Computed values

[PBE+SOC] L10 PtPd, (001)-plane biaxial strain: +0.75%: computed bandgap = 0.00 eV
[optB88-vdW] CaAu2Cd (Fm-3m): single-crystal elastic constant C44 = 26.65 GPa, ν_VRH = 0.379, polycrystalline longitudinal sound velocity = 2.950 km/s, S-wave velocity of the polycrystalline material = 1.304 km/s, Debye characteristic temperature from elastic data = 157.7 K
[B3LYP] ordered MoS0.5Se1.5 (P-3m1, trigonal), ordered, space group P-3m1, 5% unlike pairs (remark: doubtful: it includes the strain energy of another functional's geometry): ΔE relative to the P3m1 configuration = 0.388 meV per atom
[PBE+D4] zinc-blende AlN, +1.5% strain along the [111] axis, no transverse cell relaxation: E_strain = 3.160 meV per atom, uniaxial stress (tension positive) = 6.594 GPa
[DFT-LDA] ordered In0.5Al0.5As0.5Sb0.5 (R3m, rhombohedral) (remark: without LO-TO splitting): ω_max(Γ) = 352 cm⁻¹
[r2SCAN meta-GGA] BiTaO4 (Cmmm): hole effective mass (harmonic mean over directions) = 0.408 m0
[DFT (PBEsol)] Sn5Ge6Si3 (R3m), -1% biaxial strain in the (0001) plane: E_strain = 2.472 meV per atom, average of the two in-plane principal stresses (tension taken as positive) = -1.435 GPa
[RPBE] Ge3Si2C (P3m1), +2% biaxial strain in the (11-20) plane: electronic DOS in a window of about ±0.2 eV centered on the Fermi energy = 0.076 states/eV per atom